We ran ωB97M-V/SMD//B3LYP-D4 on the fourth transition state in the aqueous oxidation of the Ge-S bond of GeH2(OH)-SGeH3 (a cluster model of GeS2) by H2O2 (3 further explicit waters, etchant at 1 mol/L, multistep oxidation; at this point: Ge-S breaks and H transfer) and found that its bond order (Wiberg) of the Ge–S linkage to the departing fragment is 0.32 and its IAO charge q(S) of the leaving atom is 0.21 e.